[LAK + Boltzmann transport with a constant relaxation time] B2 HfRu, r2SCAN structure (remark: the same calculation in r2SCAN missed its lab check on Hall coefficients for a constant mean free path): ordinary low-field Hall coefficient RH at 295 K (negative for electrons) = 6.18 ×10⁻¹⁰ m³/C
[HSE06 ΔSCF on r²SCAN+rVV10 geometries] clean monoclinic HfO₂(-111) surface, Xe atom (bonded to Hf of the surface) of reacted XeF2 (split into Xe (on Hf) and 2 × F (on Hf)), coverage 0.76 per nm² (remark: its lab check passed, but had no case like this; other products may be lower): xenon 3d5/2 ionisation energy referred to the adsorbate-free surface's vacuum level after calibration against a single measured line = 675.79 eV
[RPBE//rev-vdW-DF2] *CH₃N(CH₂)NH₂ → *CH₃NCH₂ + *NH₂ on β-Mo₂N(001) (Mo/N-terminated) (remark: not checked against measurements): energy change of the surface reaction, each species adsorbed on its own = -1.83 eV
[HSE06 on r²SCAN geometries] amorphous In-Ga mixed oxide with a molar In-to-Ga ratio of 1:2, In atom (neighbours O at 2.13, 2.17, 2.18, 2.26, 2.26 and 2.38 Å; nearest metal Ga at 3.31 Å; 4.84 Å from the defect) at an O vacancy holding one H (charge 0; as H on metal; the missing O was bonded to 1 In and 2 Ga; nearest metals Ga at 1.6 Å, Ga at 1.7 Å, In at 2.9 Å, Ga at 3.1 Å and Ga at 3.2 Å) (remark: not checked against measurements; a learned potential made the glass; this method's Ga and In couplings were 30 to 70% too small in two measured radicals; the isotropic part lacks core polarization; this form is never the stable one in HSE06): isotropic ¹¹⁵In HFCC = 86.0 MHz, principal value of A(¹¹⁵In) with the smallest magnitude = 83.0 MHz, ¹¹⁵In hyperfine coupling tensor principal component (intermediate in magnitude) = 83.0 MHz, ¹¹⁵In hyperfine interaction along the principal axis of strongest coupling = 92.0 MHz
[optB88-vdW//r²SCAN+rVV10] clean W(110) surface, reaction HfCl4 → HfCl3* + Cl* at a full inhibitor layer of methanesulfonic acid (bound by MeSO3H → CH3SO3* + ½ H2; 6.1 per nm²), 1.48 nm² cell (remark: not checked against measurements; a product has no bond to the surface, and might desorb; includes a rearrangement of the surface; the inhibitors move aside, over an unknown barrier): E(adsorbed products) − E(separated reactants) = -1.31 eV
[r²SCAN+rVV10] α-cristobalite SiO2(101) with 4.9 single silanols per nm², etch step (*O)3Si(SH) + H2O(g) → (*O)2Si(OH)(SH) + *OH (H2O breaking the Si-O back bond), 1.63 nm² cell (remark: charges from the smooth valence density): Bader charge of the reacting Si atom at the transition state = 3.12 e, Bader charge of the reacting H atom at the transition state = 0.68 e
[DFT-r2SCAN] wurtzite Al₀.₇₅Sc₀.₂₅N doped with 8.33% Y on the cation sites, (0001) film at -3% biaxial strain, one quasi-random Al32Sc12Y4N48 cell (remark: the same calculation in r2SCAN+rVV10 missed its lab check): basal-plane high-frequency permittivity ε∞,11, 3 ∥ c = 5.01, extraordinary component of the high-frequency dielectric tensor, E ∥ c = 5.16
[HSE06 on r²SCAN+rVV10 geometries] layered hexagonal AlN doped with 4.17 cat% B, held flat, clamped to the wurtzite phase's (0001) plane at +3% biaxial strain, one quasi-random Al46B2N48 cell (remark: not checked against measurements): ΔEv (Ev minus that of the wurtzite film, anion-referenced) = 1.07 eV, lowest unoccupied eigenvalue with the wurtzite film's set to zero (anion alignment) = 0.58 eV
[optB88-vdW//rev-vdW-DF2] surface step CoH* + H* → Co* + H₂* on a Co(0001) surface (remark: this method puts whole depositions too far uphill): energy change of the surface reaction, each species adsorbed on its own = 0.48 eV
[harmonic transition-state theory on RPBE//rev-vdW-DF2] reaction Ni(acac)* + H* → Ni* + Hacac* on Ni/Si-terminated NiSi(111), Hacac: acetylacetone (enol), acac: acetylacetonate (remark: the barrier may be far too high, as the path may not begin at the reactant's lowest pose): log₁₀(k1/s⁻¹), forward step, per site with θ = 1 for each adsorbed reactant, T = 200 °C = 0.4, log₁₀(k1/s⁻¹), forward step, per site with θ = 1 for each adsorbed reactant, T = 300 °C = 2.5, log₁₀(k1/s⁻¹), forward step, per site with θ = 1 for each adsorbed reactant, T = 400 °C = 4.0, log10 of the site-normalized backward rate constant in s⁻¹ at unit coverages, 300 °C = 13.1
[r²SCAN-D4//ωB97X-D3(BJ)] the gas-phase dissociation MoOCl(NH2) → MoCl(NH2) + O (remark: not checked against measurements; a ground state's spin is unsure): bond cleavage energy at 0 K = 6.62 eV
[DFT-r2SCAN] Cu at the hcp Ru (21-31) twin grain boundary, substituting for Ru 0.9 Å from the boundary plane, one solute atom per 0.93 nm² (remark: this method missed its lab check): segregation energy ΔE_seg from a bulk Ru substitutional site (negative if bound) = -0.70 eV
[transition-state theory on optB88-vdW//r²SCAN+rVV10] bare Cu(111), reaction HfCp(NMe2)3 → C11H22HfN3* + H* (by C-H scission; HfCp(NMe2)3 = (cyclopentadienyl)tris(dimethylamido)hafnium) at a full inhibitor layer of ethanol (bound by EtOH → C2H5O* + ½ H2; 4.7 per nm²), less one molecule per cell,, 1.48 nm² cell, gas at 10 Pa (remark: not checked against measurements; the inhibitors move aside, over an unknown barrier; with estimated vibrations): log k (base 10, k in s⁻¹) for the surface reaction from the adsorbed state at 250 °C = 1.3
[RPBE at r²SCAN's lattice] indium gallium zinc oxide in P2/m, Nᵢ defect, Ga and Zn ordered in rows, charge 0, C1 but nearly Cs symmetry, local vibrational mode: the highest of 2, mainly a stretch of O-N (remark: its lab check passed, but had no case like this): ν_harm = 1151 1/cm
[r²SCAN+rVV10] hydroxylated (0001) surface of wurtzite ZnO with 5.6 bridging OH groups per nm², surface Zn atom (bonded to 3 O, and to O of the adsorbate; 1.4 Å below the adsorbate-free surface's top heavy atom) beside the adsorbed product of the step O-H* + MoO2Cl2 → O-MoO2Cl* + HCl, coverage 0.92 per nm² (remark: the slab has an unscreened polarization field; the product may have lower forms): minimum Zn–O bond length = 1.96 Å, longest Zn–O bond = 1.99 Å, Zn–O bond length to the adsorbate = 1.97 Å
[PBEsol ΔSCF on r²SCAN+rVV10 geometries] Mo(110) slab with a p(2×1) array of O adatoms in threefold-coordinated hollows (½ monolayer), C atom (bonded to H and 2 N; C-N 1.33 Å) of intact adsorbed 1,2,4-triazole, coverage 0.89 per nm² (remark: its lab check passed, but had no case like this): C 1s core-level binding energy relative to EF (calibrated against one experimental peak) = 286.17 eV
[DFT-PBEsol] calcium disilicide in R-3m, Oᵢ defect (remark: not checked against measurements): defect formation energy relative to the lowest-energy O site at the Ca-rich limit where a native defect becomes spontaneous = 0.00 eV, defect formation energy relative to the lowest-energy O site at the Si-rich limit where a native defect becomes spontaneous = 0.00 eV, formation energy above that of the most favorable O site, for chemical potentials at the middle of their allowed range = 0.00 eV
[DFT-r2SCAN] layered hexagonal GaN doped with 8.33 cat% Y, held flat, clamped to the wurtzite phase's (0001) plane at -1% biaxial strain, one quasi-random Ga44Y4N48 cell (remark: not checked against measurements): a lattice parameter = 3.207 Å, cell length c = 5.387 Å
[RPBE//r²SCAN+rVV10] 2×1-reconstructed Si(001), otherwise H-terminated, reaction Ge2H6(g) → GeH3* + GeH3* (dissociative adsorption) at neighbouring atoms of two dimers in one row (bare Si and bare Si), 2.36 nm² cell (remark: r2SCAN+rVV10 missed its lab check on barriers; a lower path may exist): Ea from the adsorbed state = 0.40 eV, energy of the transition state above the separated reactants = 0.72 eV, backward reaction barrier = 2.78 eV, max(Ej − Ei) over all states i and later states j of the reaction path = 0.72 eV
[ωB97X-D3(BJ)] the transition state of the gas-phase silylation MoO2Cl2 + Si2H6 → MoO2(SiH3)Cl + SiH3Cl, singlet path: imag. freq. (abs. value) = 170 1/cm, net Hirshfeld charge on the first reactant moiety = -0.23 e
[HSE06 ΔSCF on r²SCAN+rVV10 geometries] 4H-SiC(0001) slab with one H atom bonded to each top-layer Si atom, Ru atom (in H3O4Ru; bonded to 4 O, and to 2 Si and C of the surface) of reacted RuO4 (split into ORu (on C and Si) and 3 × OH (with H from the slab, on Si)), coverage 1.02 per nm² (remark: its lab check passed, but had no case like this; its calibration, in a metal, may not carry over; other products may be lower; less sure for a transition metal in a compound): ruthenium 3d5/2 ionisation energy referred to the adsorbate-free surface's vacuum level after calibration against a single measured line = 285.91 eV
[r²SCAN+rVV10] hydroxylated monoclinic ZrO2(-111), with 4.5 bridging OH per nm², carrying the product of O-H* + RuO4 → O-RuO3(OH)*, reaction RuO3(OH)* + H2 → RuHO3* + H2O, 1.33 nm² cell: Bader charge of the reacting Zr atom at the transition state = 2.72 e, Bader charge of the reacting Ru atom at the transition state = 2.38 e, Bader charge of the reacting O atom at the transition state = -1.20 e
[HSE06 on r²SCAN geometries] amorphous oxide with a metal composition of In:Ga:Zn = 1:3:6, Zn atom (bonded to 5 O; to 4 O without the defect; 2.37 Å from the defect) at interstitial H (charge -1; as a hydroxyl; nearest metals Zn at 2.4 Å, Zn at 2.4 Å, In at 2.6 Å, Zn at 2.7 Å and Zn at 2.7 Å) (remark: such values missed their lab check; a learned potential made the glass; metals trap two of the electrons, and in HSE06 such forms are almost never as stable as charge +1): zinc-67 quadrupolar coupling C_Q = -13.1 MHz
[transition-state theory on optB88-vdW//r²SCAN+rVV10] amorphous Si3N4 with 4.3 NH2 and 4.3 NH per nm², reaction [C2H3O2]* + Ru(dmbd)(CO)3 → [C2H3O2]Ru(dmbd)(CO)2* + CO (Ru(dmbd)(CO)3 = tricarbonyl(2,3-dimethylbutadiene)ruthenium) at a full inhibitor layer of acetic acid (bound by AcOH + NH2* → C2H3O2* + NH3; 4.3 per nm²), less one molecule per cell,, 1.16 nm² cell, gas at 10 Pa (remark: not checked against measurements; an unconfirmed saddle; its edge-sharing tetrahedra may be unusually reactive; one patch of a glass that a learned potential made; the slab has a lower form; with estimated vibrations): log10 of the net rate per site in s⁻¹ at 150 °C, ignoring competing reactions = -13.4, log10 of the net rate per site in s⁻¹ at 250 °C, ignoring competing reactions = -11.4, log10 of the net rate per site in s⁻¹ at 350 °C, ignoring competing reactions = -10.1